r2SCAN run on amorphous Ga-Zn oxide (Ga:Zn = 2:1), O atom (bonded to 2 Ga; 2.19 Å from the defect) at an O vacancy holding one H (charge +1; as H on metal; the missing O was bonded to 2 Ga and 1 Zn; nearest metals Ga at 1.8 Å, Zn at 2.1 Å, Ga at 2.7 Å, Ga at 3.6 Å and Ga at 3.6 Å) (remark: such values missed their lab check; a learned potential made the glass) finished: ¹⁷O quadrupolar coupling constant C_Q = 4.71 MHz, asymmetry parameter η of the electric field gradient tensor = 0.67
HSE06 on r²SCAN geometries run on amorphous In-Ga-O with In:Ga = 1:1, O atom (neighbours Ga at 1.84 Å (which has 4 O), In at 2.08 Å (5 O), In at 2.14 Å (5 O); 3.66 Å from the defect) at an O vacancy (charge +2; the missing O was bonded to 1 In and 2 Ga; nearest metals Ga at 1.7 Å, Ga at 1.8 Å, In at 2.1 Å, Ga at 2.9 Å and Ga at 3.2 Å) (remark: such values missed their lab check; a learned potential made the glass; includes a lasting rearrangement of the glass) finished: ¹⁷O quadrupolar coupling constant C_Q = 6.07 MHz, asymmetry parameter η of the electric field gradient tensor = 0.34
HSE06 on r²SCAN geometries run on non-crystalline In–Ga–Zn oxide with [In]:[Ga]:[Zn] = 1:4:1, O atom (bonded to 2 Ga and 1 Zn; 3.91 Å from the defect) at interstitial H (charge -1; as a hydroxyl; nearest metals Ga at 2.3 Å, Ga at 2.4 Å, Ga at 2.6 Å, Ga at 2.7 Å and Ga at 2.8 Å) (remark: such values missed their lab check; a learned potential made the glass; metals trap two of the electrons, and in HSE06 such forms are almost never as stable as charge +1; includes a lasting rearrangement of the glass) finished: ¹⁷O quadrupolar coupling constant C_Q = 5.72 MHz
r2SCAN run on amorphous In-Zn-O with In:Zn = 1:3, O atom (bonded to 1 In and 3 Zn; 2.44 Å from the defect) at interstitial H (charge -1; as a hydroxyl; nearest metals Zn at 2.4 Å, Zn at 2.4 Å, Zn at 2.7 Å, Zn at 2.8 Å and Zn at 2.9 Å) (remark: such values missed their lab check; a learned potential made the glass; it may ionize in a larger cell; metals trap two of the electrons, and in HSE06 such forms are almost never as stable as charge +1; includes a lasting rearrangement of the glass) finished: ¹⁷O quadrupolar coupling constant C_Q = -3.12 MHz, asymmetry parameter η of the electric field gradient tensor = 0.27
HSE06 on r²SCAN geometries run on amorphous Ga-Zn-O with Ga:Zn = 1:2, O atom (bonded to 3 Ga; 2.34 Å from the defect) at an O vacancy holding one H (charge +1; as H on metal; the missing O was bonded to 2 Ga and 1 Zn; nearest metals Ga at 2.1 Å, Zn at 2.3 Å, Ga at 2.4 Å, Ga at 3.0 Å and Zn at 3.2 Å) (remark: such values missed their lab check; a learned potential made the glass; includes a lasting rearrangement of the glass) finished: ¹⁷O quadrupolar coupling constant C_Q = 5.74 MHz
r2SCAN run on amorphous In-Ga-O with In:Ga = 1:2, O atom (bonded to 1 In and 2 Ga; 2.42 Å from the defect) at interstitial H (charge +1; as a hydroxyl; nearest metals Ga at 2.5 Å, In at 2.6 Å, Ga at 2.7 Å, Ga at 2.8 Å and In at 3.2 Å) (remark: such values missed their lab check; a learned potential made the glass) finished: ¹⁷O quadrupolar coupling constant C_Q = 4.67 MHz, asymmetry parameter η of the electric field gradient tensor = 0.11
r2SCAN run on non-crystalline In–Ga–Zn oxide with [In]:[Ga]:[Zn] = 2:1:3, O atom (bonded to 2 In and 1 Ga; 2.94 Å from the defect) at an O vacancy (charge 0; the missing O was bonded to 2 In and 2 Zn; nearest metals In at 1.3 Å, Zn at 2.1 Å, In at 2.4 Å, Zn at 3.1 Å and Zn at 3.1 Å) (remark: such values missed their lab check; a learned potential made the glass) finished: ¹⁷O quadrupolar coupling constant C_Q = 4.60 MHz, asymmetry parameter η of the electric field gradient tensor = 0.37
LAK on r²SCAN geometries run on amorphous Ga-Zn-O with Ga:Zn = 5:1, O atom (bonded to 3 Ga; 3.29 Å from the defect) at an O vacancy holding one H (charge +1; as H on metal; the missing O was bonded to 3 Ga; nearest metals Ga at 1.8 Å, Ga at 2.1 Å, Ga at 2.9 Å, Ga at 3.1 Å and Ga at 3.7 Å) (remark: such values missed their lab check; a learned potential made the glass; includes a lasting rearrangement of the glass) finished: ¹⁷O quadrupolar coupling constant C_Q = 5.84 MHz
LAK on r²SCAN geometries run on amorphous In-Zn oxide (In:Zn = 5:1), O atom (bonded to 3 In and 1 Zn; 3.99 Å from the defect) at an O vacancy (charge 0; the missing O was bonded to 3 In; nearest metals In at 1.8 Å, In at 1.9 Å, In at 2.4 Å, Zn at 3.0 Å and In at 3.8 Å) (remark: such values missed their lab check; a learned potential made the glass) finished: ¹⁷O quadrupolar coupling constant C_Q = 1.34 MHz
r2SCAN run on amorphous In-Ga-Zn oxide (In:Ga:Zn = 5:1:6), O atom (bonded to 2 In, 1 Ga and 1 Zn; 3.40 Å from the defect) at an O vacancy with one H 2.0 Å away (charge -1; as H on metal; the missing O was bonded to 1 In, 1 Ga and 1 Zn; the metals nearest to the vacant site are Zn at 1.6 Å, Ga at 1.7 Å, In at 2.3 Å, Zn at 3.4 Å and In at 3.4 Å) (remark: such values missed their lab check; a learned potential made the glass; it may ionize in a larger cell; metals trap two of the electrons, and in HSE06 such forms are almost never as stable as charge +1) finished: ¹⁷O quadrupolar coupling constant C_Q = 2.27 MHz, asymmetry parameter η of the electric field gradient tensor = 0.12
r2SCAN run on amorphous In-Zn oxide (In:Zn = 2:1), O atom (bonded to 2 In and 1 Zn; to 4 In without the defect; 3.01 Å from the defect) at interstitial H (charge -1; as H on metal; nearest metals In at 1.8 Å, In at 1.9 Å, In at 3.0 Å, In at 3.4 Å and Zn at 3.7 Å) (remark: such values missed their lab check; a learned potential made the glass; usually not the lowest form at this charge; includes a lasting rearrangement of the glass) finished: ¹⁷O quadrupolar coupling constant C_Q = 3.49 MHz, asymmetry parameter η of the electric field gradient tensor = 0.53
HSE06 on r²SCAN geometries run on amorphous In-Zn-O with In:Zn = 1:1, O atom (neighbours In at 2.05 Å (which has 4 O), In at 2.06 Å (5 O), In at 2.15 Å (6 O); 3.3 Å from the defect) at an O vacancy (charge +2; the missing O was bonded to 4 In; nearest metals In at 2.3 Å, In at 2.5 Å, In at 2.7 Å, In at 2.8 Å and Zn at 3.1 Å) (remark: such values missed their lab check; a learned potential made the glass; includes a lasting rearrangement of the glass) finished: ¹⁷O quadrupolar coupling constant C_Q = 7.28 MHz, asymmetry parameter η of the electric field gradient tensor = 0.23